Calculated properties

optB88-vdW//r²SCAN+rVV10 gives the reaction HfCl4 → HfCl3* + Cl* at a full inhibitor layer of 1-hexyne (bound by BuCCH + OH* → C6H9* + H2O; 5.0 per nm²), less one molecule per cell, on amorphous HfO<sub>2</sub> with 6.7 OH per 100 Å² of surface (1.19 nm² periodic slab model) (remark: not checked against measurements; one patch of a glass that a learned potential made) a reaction energy (from the separated reactants to the adsorbed products) of -1.37 eV.
r²SCAN+rVV10 predicts that the reaction C8H18O3P* + H2 → OctPO3H2 + H* at a full inhibitor layer of octylphosphonic acid (bound by OctPO3H2 → PC8H18O3* + ½ H2; 5.0 per nm²) on pristine TiN(100) (1.78 nm² periodic slab model) (remark: this method missed its lab check on layers' densities and losses) has a reaction energy (from the separated reactants to the adsorbed products) of 1.14 eV, a reaction energy (from the separated reactants to the separated products) of 4.43 eV and a desorption energy of the gaseous product of 3.30 eV.
transition-state theory on r²SCAN+rVV10 gives the reaction O-H* + Ru(EtCp)2 → O-Ru(EtCp)* + EtCpH (Ru(EtCp)2 = bis(ethylcyclopentadienyl)ruthenium) at a full inhibitor layer of (dimethylamino)dimethyl(3,3,3-trifluoropropyl)silane (bound by SiMe2(C2H4CF3)(NMe2) + H* → SiC5H10F3* + C2H7N; 2.1 per nm²), less one molecule per cell, on amorphous SiO<sub>2</sub> with 4.1 OH per 100 Å² of surface (in-plane cell area 1.45 nm², pressure of the gas 10 Pa) (remark: not checked against measurements; from a constrained structure, not a true saddle; one patch of a glass that a learned potential made; the slab has a lower form; with estimated vibrations) a Arrhenius activation energy of the reaction from the adsorbed state (250 °C) of 2.55 eV, a log10 of the prefactor of the reaction from the adsorbed state in s⁻¹ (250 °C) of 11.1, a log10 of the rate constant of the reaction from the adsorbed state in s⁻¹ (250 °C) of -13.5, a log10 of the reverse rate constant in s⁻¹ (250 °C) of 2.3 and a log10 of the reaction probability per collision (250 °C) of -21.7.